DFT results

Sr<sub>3</sub>Co gate electrode on Al<sub>2</sub>O<sub>3</sub>; r²SCAN (remark: a learned potential made the glass); work function of the parted electrode 2.555 eV
crystalline HfC gate electrode on HfO<sub>2</sub>, with 2 O/nm² at the interface; r²SCAN (remark: a learned potential made the glass); work function of the parted electrode 5.244 eV; unrelaxed work of separation 3.141 J/m²
crystalline Hf<sub>3</sub>ZrN<sub>4</sub> gate electrode on Al<sub>2</sub>O<sub>3</sub>, with 7 O/nm² at the interface; r²SCAN (remark: a learned potential made the glass); work function of the parted electrode 4.804 eV
IrTc gate electrode on HfO<sub>2</sub>; r²SCAN (remark: a learned potential made the glass); work function of the parted electrode 4.517 eV; unrelaxed work of separation 2.398 J/m²